Computed values

* CoFe₃Mn (Imm2, orthorhombic): HSEsol (remark: doubtful: the result may owe much to the strain of another method's geometry) largest on-site spin moment 3.497 μB
* Na₁₆SbSe₁₅ (P3m1, trigonal): DFT (r2SCAN) lattice parameter a 9.355 Å, c lattice constant 10.85 Å
* W₂Ti (I4/mmm, tetragonal): MACE-MPA-0 (machine-learned potential) average volume per atom 16 Å^3/atom
* Rh3Sn4 (R-3m), (10-11) surface, 10.5 Å film: SOGGA workfunction 4.2 eV
* Ni3Zn (I4/mmm), neutral Ni vacancy (site 3 of 3), 32-atom cell, Ni-rich: DFT (r2SCAN) defect formation enthalpy ΔHf 1.4 eV
* Ti₂LaCaO₆ (R32, rhombohedral), neutral missing titanium atom, 40-atom host supercell, chemical potentials taken from the elemental phases: OFR2 (remark: doubtful: it includes the strain energy of another functional's geometry) defect formation enthalpy ΔHf 3.7 eV
* AgBC4N4 (P-43m), Se substituting for N, 1 in 16: DFT (PBEsol) net magnetic moment of the simulation cell (spin only) 1 μB, largest on-site spin moment 0.328 μB
* In₂Ti₅Sb (I4/mmm, tetragonal), neutral antimony self-interstitial, 32-atom host supercell, chemical potentials taken from the elemental phases: SevenNet-0 (machine-learned potential) defect formation enthalpy ΔHf 2.3 eV